First-principles data

1. tetragonal Ti₄NbC₄ (No. 87): r2SCAN meta-GGA imaginary dielectric function ε_2 (interband only) at 0.5 eV 34, imaginary dielectric function ε_2 (interband only) at 0.75 eV 20, imaginary dielectric function ε_2 (interband only) at 1 eV 22, imaginary dielectric function ε_2 (interband only) at 1.25 eV 29, imaginary dielectric function ε_2 (interband only) at 1.5 eV 25, imaginary dielectric function ε_2 (interband only) at 2 eV 23
2. orthorhombic Y₃RhIr₂Ga₂Sn (No. 38): r2SCAN meta-GGA 400–700 nm absorption cross section per volume of a sphere in water in the small-particle limit 15 μm²/μm³, 700–1350 nm absorption cross section per volume of a sphere in water in the small-particle limit 6.0 μm²/μm³
3. monoclinic Zn₂CrSbO₆ (No. 11): r2SCAN+U effective density of states at the valence band edge at 300 K 1.6e+20 per cm³, E(VB) − E(VB−1) in the spin channel of the valence-band maximum 0.00 eV, ΔE to VB top of opposite spin 0.93 eV
4. ThCu3Al2 (Cmmm): r2SCAN meta-GGA atomic volume 16.4 Å³/atom
5. tetragonal LaY₂Ag (No. 123): r2SCAN meta-GGA imaginary dielectric function ε_2 (interband only) at 0.5 eV 64, imaginary dielectric function ε_2 (interband only) at 0.75 eV 47, imaginary dielectric function ε_2 (interband only) at 1 eV 32, imaginary dielectric function ε_2 (interband only) at 1.25 eV 32, imaginary dielectric function ε_2 (interband only) at 1.5 eV 26, imaginary dielectric function ε_2 (interband only) at 2 eV 17
6. rhombohedral Ra₂MgB₆O₁₂ (No. 148): r2SCAN meta-GGA energy offset between the first and second valence bands 0.07 eV
7. hexagonal TiNbAl (No. 194): r2SCAN meta-GGA reflectance dip wavelength 390 nm, reflectivity at the dip wavelength 50 %
8. orthorhombic CsVSe₃ (No. 20): r2SCAN+rVV10 reflectance dip wavelength 470 nm, reflectivity at the dip wavelength 23 %
9. InSnSe2 (I4mm): r2SCAN+rVV10 In 5s partial density of states at the Fermi level per eV per In atom 0.21, In 5p partial density of states at the Fermi level per eV per In atom 0.10, Sn 5s partial density of states at the Fermi level per eV per Sn atom 0.16, Sn 5p partial density of states at the Fermi level per eV per Sn atom 0.15, Se 4p partial density of states at the Fermi level per eV per Se atom 0.23
10. tetragonal Au₄Al₃ (No. 139): r2SCAN meta-GGA G-modulus 36.0 GPa, E 98.9 GPa, Poisson's ratio σ 0.37, crystallographic density D_x 12.5 g cm⁻³, bulk modulus B 126 GPa, universal anisotropic index 1.9
11. Sc8Ge3Te4S (R-3m): r2SCAN meta-GGA N(E_F) 0.33 per eV per atom
12. cubic scandium monotelluride (ScTe) (No. 225): r2SCAN+rVV10 real part of the dielectric constant at a wavelength of 633 nm -0.52, imaginary relative permittivity (2nk) at 633 nm 2.6